Crystal  System  Theory  Remark  Average defect-induced change in the initial-state O 1s binding energy of the same atoms [eV]
amorphous InGaZnO4 of low density (5.24 g/cm³)  11 O atoms (those within 4 Å of the defect) at interstitial H (charge -1; as H on metal; nearest metals Zn at 1.6 Å, Zn at 1.7 Å, Ga at 3.0 Å, In at 3.1 Å and Zn at 3.1 Å)  DFT-r2SCAN  not checked against measurements; a learned potential made the glass; usually not the lowest form at this charge; includes a lasting rearrangement of the glass; without the cell's charged background, about 0.2 eV higher per unit of positive charge  -0.08